DFT (PBEsol) run on MnAuCuAl (110) [F-43m, #216], film thickness 4.3 Å finished: mean nearest-neighbor separation = 2.599 Å, z_max − z_min of the slab's atomic positions = 2.326 Å, shortest interatomic distance d_min = 2.572 Å
DFT-LDA run on ScInAlN3 [C2/c, #15] finished: conduction-band effective mass = 0.61 m_e
HSE06 hybrid DFT run on TaPd2 (001) [I4/mmm, #139], film thickness 8.4 Å finished: calculated band gap Eg = 0.00 eV
r2SCAN meta-GGA run on HfAuN [I4/mmm, #139] finished: formation energy per atom = -1.29 eV atom⁻¹
r2SCAN+rVV10 run on ZnCr2Te4 [Fd-3m, #227], neutral Zn-on-Cr antisite, 28-site supercell, all Δμ = 0 relative to the elemental phases finished: defect formation enthalpy ΔHf = 0.91 eV
r2SCAN+SOC run on Nb2MoGa2 (100) [P4/mbm, #127], film thickness 6.7 Å finished: vacuum work function = 4.31 eV
TASK run on ordered Sc0.75In0.25N (100) [Pmmn, #59], film thickness 8.0 Å finished: vacuum work function = 3.21 eV
r2SCAN+rVV10 run on CrCuAl [P4/nmm], (100) surface, 8.8 Å film finished: vacuum work function = 4.10 eV
DFT (PBEsol) run on InAl5N5As [P3m1, #156] finished: mean density of states in a window of roughly ±0.4 eV centred on EF = 0.126 states/eV per atom
vdW-DF2 run on HfZrCoNi (110) [Amm2, #38], film thickness 7.6 Å finished: calculated band gap Eg = 0.00 eV
HSE06 hybrid DFT run on Cu3VS2Te2 [Cmm2, #35], neutral vanadium-on-Te antisite, 32-site supercell, all Δμ = 0 relative to the elemental phases (remark: doubtful: it includes the strain energy of another functional's geometry) finished: defect formation enthalpy ΔHf = 3.28 eV
r2SCAN meta-GGA run on Mg4In3Ga [P4/mmm], (110) surface, 4.5 Å film (remark: doubtful) finished: mean density of states in a window of roughly ±0.2 eV centred on EF = 0.361 states/eV per atom
r2SCAN+SOC run on Nb2Rh9Zn [P4/mmm, #123], neutral Zn-on-Nb antisite, cell size N_atoms = 48 finished: mean density of states in a window of roughly ±0.4 eV centred on EF = 0.835 states/eV per atom
WC run on ilmenite-type MgGeO3 [R-3, #148], substitutional W impurity at the Mg site, 1 in every 8 substituted (remark: doubtful: the moment doesn't fit the electron count, so bands are partly filled on this k-mesh) finished: net spin magnetisation per cell = 2.518 Bohr magnetons, maximum spin magnetic moment on a single atom = 1.708 Bohr magnetons
r2SCAN meta-GGA run on ordered Hf0.5Zr0.5N [P-6m2, #187] (remark: doubtful) finished: average vF = 4.725 10⁵ m/s
HSE06 hybrid DFT run on Pb3S2Se [P21/m], (010) surface, 8.4 Å film finished: conduction band minimum below the vacuum level = 3.02 eV
r2SCAN meta-GGA run on Zr6C2N (001) [P42/mnm, #136], film thickness 10.0 Å finished: vacuum work function = 3.05 eV
DFT (PBEsol) run on YSc2Al [P4mm], (110) surface, 11.7 Å film finished: mean density of states in a window of roughly ±0.2 eV centred on EF = 1.391 states/eV per atom
v2-sregTM run on MgNb2Ir3 [P4/mmm, #123], neutral Nb-on-Mg antisite, cell size N_atoms = 24 finished: mean density of states in a window of roughly ±0.4 eV centred on EF = 0.701 states/eV per atom
DFT (PBEsol) run on Ga7P2AsSb4 [R3m, #160], neutral P vacancy (site 2 of 2), 42-site supercell, all Δμ = 0 relative to the elemental phases (remark: doubtful: it relaxed to a cell whose proportions differ from the given one's by over 8%) finished: defect formation enthalpy ΔHf = 1.97 eV
r2SCAN meta-GGA run on ordered Ru2Si0.75Ge2.25 [P1, #1] (remark: doubtful: the cells may differ in a second way, such as a distortion that only some of them made, so their differences needn't come from the stated change) finished: reciprocal of the direction-averaged inverse hole effective mass = 0.285 m_e, ΔE_mix vs. P-4c2 Ru2Ge3 and P-4c2 Ru2Si3 = 8.626 meV per atom
PBEsol+DMFT run on CoAlGe (100) [P4/nmm, #129], film thickness 5.8 Å finished: largest persistent d-electron local moment in the paramagnet = 0.228 Bohr magnetons, max. instantaneous d moment = 1.369 Bohr magnetons, quasiparticle mass renormalization = 1.317
r2SCAN meta-GGA run on TiNiAl6 (010) [C2/m, #12], film thickness 7.8 Å finished: mean density of states in a window of roughly ±0.2 eV centred on EF = 0.601 states/eV per atom
PET-OMAD-S (machine-learned potential) run on In2S3 [R-3c], (10-10) surface, 7.6 Å film finished: specific surface energy = 0.31 J m-2